{"formula": "ScZr3Cu4", "sg": "I4/mmm", "case": "ordered, space group I4/mmm, 50% unlike pairs", "xc": "r2SCAN", "average DOS within approximately ±0.4 eV of the Fermi level [states/eV per atom]": 1.076, "relative energy E_rel (reference: P4/mmm ordering) [meV per atom]": 8.649}
{"formula": "Sc2MnCuSi4", "sg": "Amm2", "case": "(001)-plane biaxial strain: +2.4%", "xc": "r2SCAN", "average volume per atom [Å3/atom]": 14.9}
{"formula": "Sn2PtS3Se3", "sg": "P3m1", "case": "at p = 3 GPa", "xc": "CAM-B3LYP", "theoretical Eg^dir [eV]": 4.324}
{"formula": "BiAsSe2Te", "sg": "R-3m", "xc": "PET-OMat-S+D3(BJ) (machine-learned potential)", "ΔHf [eV atom⁻¹]": -0.16}